According to r2SCAN molecular dynamics, the recoil ejection of N from the surface of N-modified Cu(111) (13.7 N nm⁻² added to the bare surface) (topmost N, bonded to 4 Cu atoms of the slab, initial velocity along the outward normal, 0.66 nm² supercell, T = 0 K) (remark: this method missed its lab check on differences between elements' cohesive energies; may be off, as the trajectory didn't conserve energy well) has a threshold recoil energy of 6.11 eV and a ratio of the threshold recoil energy to the frozen-atom removal energy of 1.08.